Calculated properties

r2SCAN meta-GGA run on Na5Hf2F13 in No. 12 finished: bulk modulus K = 52 GPa
HSE06 hybrid DFT run on 3C-SiC finished: computed min. direct gap = 5.73 eV [observed: smallest direct gap 6.0 eV (cubic, 300 K)]
r2SCAN meta-GGA run on Zr6MnTe2 in P-62m finished: largest atomic magnetic moment = 2.75 μ_B, saturation magnetisation μ_0M_s = 0.14 T, absolute DOS spin polarization at EF = 10 %, ferromagnetic stabilization energy relative to the lowest competing magnetic order = 25 meV per magnetic atom
band alignment (HSE06, as a correction to r2SCAN+rVV10) run on KNdCdTe3 in No. 63, (100) facet, atoms: as cut, against: water (remark: a learned potential puts a cut that couldn't be used 0.06 J/m² lower) finished: HER driving force of conduction-band electrons at pH 7 from HSE06 = 1.32 eV, HSE06 driving force for water oxidation at pH 7 = -0.66 eV, HSE06 minimum band-edge margin for overall water splitting at neutral pH = -0.66 eV